Computed values

Calculations on rock-salt AlN co-doped with 12.5 at.% Be and 12.5 at.% Zr (cation basis) (stress-free, Al₃₆Be₆Zr₆N₄₈ SQS supercell, one configuration) with HSE06 on r2SCAN+rVV10 geometries (remark: the same calculation in r2SCAN+rVV10 missed its lab check) yield a relative energy with respect to the wurtzite phase of 237.7 meV per formula unit.
With r2SCAN+rVV10, we obtain for zinc blende AlN with As on 2.08% of the anion sites (variable-cell relaxation to zero stress, Al₄₈N₄₇As supercell) (remark: not checked against measurements) a relative energy with respect to the wurtzite phase of 44.8 meV per formula unit.